1. tetragonal V2Se (space group P4/nmm), +2.4% uniaxial strain along [001]: PBEsol+DMFT largest lasting magnetic moment of any d shell in the paramagnetic regime 0.281 μB, max. d-shell μ_inst 1.907 μB, effective mass enhancement 1.309
2. tetragonal TaTi3P2 (space group I4mm): HSE06 volume per atom 14.6 Å3/atom
3. Rb3NaS2 (space group P-4m2): r2SCAN calculated lowest direct bandgap 2.400 eV
4. Mn2SbN (space group P-6m2): HSE06 (remark: not the ground state) calculated band gap Eg 0.00 eV
5. Co2Pd4Ni3 (space group C2/m): PET-OMat-S (machine-learned potential) lowest q = 0 optical phonon frequency ν_opt (minus sign if imaginary) 65.89 cm^-1
6. trigonal Na2SrSe2 (space group P-3m1), +2% biaxial strain in the (11-20) plane, other dimensions held: GLLB-SC calculated lowest direct bandgap 4.777 eV
7. Ca2MnS3 (space group P-3m1): PBEsol+DMFT (remark: not the ground state) largest lasting magnetic moment of any d shell in the paramagnetic regime 4.788 μB, max. d-shell μ_inst 4.810 μB
8. RbMgCuTe2 (space group I-4m2), +2% uniaxial strain along [110]: r2SCAN strain-induced change in total energy 0.905 meV per atom, uniaxial tensile stress (negative in compression) 0.500 GPa